r2SCAN+rVV10 run on CuMg2InSe4 (Cm) finished: mean Bader charge (Cu) = 0.43 e, mean Bader charge (Mg) = 1.64 e, mean Bader charge (In) = 1.13 e, mean Bader charge (Se) = -1.21 e
r2SCAN+rVV10 run on CdBi2 (I4122) finished: mean Bader charge (Cd) = 0.30 e, mean Bader charge (Bi) = -0.15 e
r2SCAN+rVV10 run on Fr2PdBi2 (Cmcm) finished: mean Bader charge (Fr) = 0.69 e, mean Bader charge (Pd) = -0.51 e, mean Bader charge (Bi) = -0.43 e
DFT-r2SCAN run on monoclinic potassium gadolinium double tungstate finished: mean Bader charge (K) = 0.89 e, mean Bader charge (Gd) = 2.26 e, mean Bader charge (W) = 3.08 e, mean Bader charge (O) = -1.16 e
DFT-r2SCAN run on Remeika phase Pr3Co4Sn13 finished: mean Bader charge (Pr) = 1.44 e, mean Bader charge (Co) = -0.54 e, mean Bader charge (Sn) = -0.16 e
DFT-r2SCAN run on CsLiMo3O10 (Pnma) finished: mean Bader charge (Cs) = 0.93 e, mean Bader charge (Li) = 0.91 e, mean Bader charge (Mo) = 2.80 e, mean Bader charge (O) = -1.02 e
r2SCAN+rVV10 run on LiBa2Pd4Bi3 (P-4m2) finished: mean Bader charge (Li) = 0.87 e, mean Bader charge (Ba) = 1.27 e, mean Bader charge (Pd) = -0.74 e, mean Bader charge (Bi) = -0.16 e
DFT-r2SCAN run on SrRh2(SeO3)4 (P2/m) finished: mean Bader charge (Sr) = 1.71 e, mean Bader charge (Rh) = 1.45 e, mean Bader charge (Se) = 2.06 e, mean Bader charge (O) = -1.07 e
DFT-r2SCAN run on Zn5Al (Amm2) finished: mean Bader charge (Zn) = -0.13 e, mean Bader charge (Al) = 0.64 e
DFT-r2SCAN run on Mo6Mn6P7 (P-6) finished: mean Bader charge (Mo) = 0.68 e, mean Bader charge (Mn) = 0.68 e, mean Bader charge (P) = -1.16 e
DFT-r2SCAN run on Y2MgGa (P4/mmm) finished: mean Bader charge (Y) = 1.27 e, mean Bader charge (Mg) = -0.61 e, mean Bader charge (Ga) = -1.93 e
DFT-r2SCAN run on Cr4Ni15Ga (P4/mmm) finished: mean Bader charge (Cr) = 0.85 e, mean Bader charge (Ni) = -0.26 e, mean Bader charge (Ga) = 0.44 e
r2SCAN+rVV10 run on C15H10F5NO (Cc) finished: mean Bader charge (C) = 0.34 e, mean Bader charge (H) = 0.09 e, mean Bader charge (O) = -1.23 e, mean Bader charge (N) = -1.33 e, mean Bader charge (F) = -0.67 e
r2SCAN+rVV10 run on PtIn10S10 (Pbam) finished: mean Bader charge (Pt) = -1.29 e, mean Bader charge (In) = 1.10 e, mean Bader charge (S) = -0.97 e
r2SCAN+rVV10 run on RbPbLaCl6 (P-31c) finished: mean Bader charge (Rb) = 0.88 e, mean Bader charge (Pb) = 1.35 e, mean Bader charge (La) = 2.12 e, mean Bader charge (Cl) = -0.72 e
DFT-r2SCAN run on Zr2Pt2Au (P4/mbm) finished: mean Bader charge (Zr) = 1.85 e, mean Bader charge (Pt) = -1.49 e, mean Bader charge (Au) = -0.74 e